Computed values

Cu3Te2 (R32, No. 155)
functional: MS-B86bl
computed electronic band gap: 0.00 eV

La2PtAu (P4/mmm, No. 123)
functional: HISS
computed electronic band gap: 0.00 eV

silver, uniaxial [110] strain of -1%
functional: HSE06
computed electronic band gap: 0.00 eV
measured: unstrained Ag (Fm-3m): band gap 0 eV (a metal, no gap)

In3B4P4As3 (R3m, No. 160)
functional: HSE06
computed electronic band gap: 0.00 eV

RuRh2Pt (I-4m2), +1.5% uniaxial strain along [001], other dimensions held
functional: r2SCAN
computed electronic band gap: 0.00 eV

W2NbRu2Cu (P4mm, No. 99), with the lattice vectors of Ta2NbRu2Cu
functional: HSE06
computed electronic band gap: 0.00 eV

aluminum arsenide
functional: TASK
computed electronic band gap: 2.44 eV
measured: band gap 2.17 eV (indirect, approximate)

Sc3GaAl2N6 (P-3m1, No. 164)
functional: SCAN0
computed electronic band gap: 3.13 eV

Pb3SnTe4 (R-3m, No. 166)
functional: HSE06
computed electronic band gap: 0.94 eV

Nb3CN2 (Amm2, No. 38)
functional: LDA
computed electronic band gap: 0.00 eV

GaGe (P4/nmm, No. 129), with the lattice vectors of SnGe
functional: PBEsol
computed electronic band gap: 0.00 eV

BaPdO3 (P63mc), +2.4% uniaxial strain along [11-20]
functional: LDA
computed electronic band gap: 1.52 eV

ZrMo2AlN4 (P3m1, No. 156), with the lattice vectors of WMo2AlN4
functional: HISS+SOC
computed electronic band gap: 0.00 eV

TaW2N3 (P63mc)
functional: HSE06
computed electronic band gap: 0.00 eV

CaNiCN (P4/nmm)
functional: LDA
computed electronic band gap: 0.00 eV

cesium tetrafluoroarsenate(III) (C2, No. 5)
functional: HSE06
computed electronic band gap: 6.19 eV